First-principles data

initially bare Rh(100), after adsorbing 3.5 I per nm², reaction 1/2 I2(g) → I(surface), 1.15 nm² cell by rev-vdW-DF2//r²SCAN+rVV10 (remark: r2SCAN+rVV10 missed its lab check; r2SCAN+rVV10's magnetism here may be an artefact) => mean differential reaction energy over the range from zero to this coverage -2.65 eV, mean reaction energy between 0.9 nm⁻² and this coverage -2.63 eV
(V_O + 2H) defect near the interface of orthorhombic HfO2(100) on an amorphous SiO2 layer, 0.3 Å from interface 1, on the orthorhombic HfO2 side by TASK (remark: one site in one model; a metastable level in HSE06; the passivant doesn't stay bonded at the defect; includes a wider rearrangement of the stack; its depth differs with its charge; the same calculation in HSE06 missed its lab check) => ε(+4/+3) − E_VBM (orthorhombic HfO2) 3.96 eV, ε(+3/+2) − E_VBM (orthorhombic HfO2) 0.79 eV
monoclinic ZrO2 in P21/c, Cl on O's site next to interstitial H, charge +1, spin 1/2, on the O site with 3 Zr at a mean 2.09 Å, about C1 symmetry, nucleus: Cl with 3 Zr at 2.44 to 2.64 Å and 4 O at 2.65 to 2.81 Å, part of the defect, 2.44 Å from the atom with the most spin by HSE06 hybrid DFT (remark: this charge is never the stable one; the isotropic part lacks core polarization; in a test radical the isotropic part was over 25% off the all-electron value) => ³⁵Cl A-tensor eigenvalue with the smallest absolute value -1.29 MHz, ³⁵Cl HFC tensor principal component (intermediate in magnitude) -3.33 MHz, ³⁵Cl A-tensor eigenvalue with the largest absolute value -4.70 MHz
zinc-blende InP in F-43m, N on P's site next to O on P's site, charge 0, spin 1/2, about Cs symmetry, nucleus: O with 3 In at 2.19 to 2.20 Å, part of the defect, 3.15 Å from the atom with the most spin by HSE06 hybrid DFT => oxygen-17 hyperfine interaction tensor eigenvalue closest to zero -95.3 MHz, ¹⁷O principal hyperfine coupling constant (middle by magnitude) -95.6 MHz, ¹⁷O HFC principal value Aii (greatest in magnitude) -111 MHz, A_iso^core(¹⁷O) 1.81 MHz